{"formula": "PdAuAl2", "sg": "P-3m1, #164", "case": "keeping the PdAuIn2 lattice", "xc": "r2SCAN", "density of states within about 0.2 eV of the Fermi energy [states/eV per atom]": 0.440, "⟨vF⟩ [10⁵ m/s]": 8.480, "GH [GPa]": 9.49, "Young's modulus (Voigt–Reuss–Hill average) [GPa]": 25.18, "elastic stiffness coefficient c11 [GPa]": 29.46, "elastic stiffness coefficient c12 [GPa]": 5.11}
{"formula": "Ge2H4O2SSe", "sg": "Pc, #7", "xc": "r2SCAN+D3(BJ)", "formation energy per atom [eV per atom]": -0.3}